Computed values

| Compound | Symmetry | Theory | Remark | μ_spin(Fe) [μ_B] | experiment |
|---|---|---|---|---|---|
| siderite (FeCO3) | R-3c | vdW-DF2 | - | 3.35 | ordered moment 5 μB (calcite type, for Fe, neutron diffraction) |
| ferrosilite (FeSiO3) | Pbca, orthorhombic | r2SCAN+D3 | D3 may have made this false | 3.46 | - |